## NaZnAsO4 (I-4)
HSEsol results
calculated bandgap: 4.80 eV

## RhPt2Zn (No. 139)
DFT-PBEsol results
B0: 241 GPa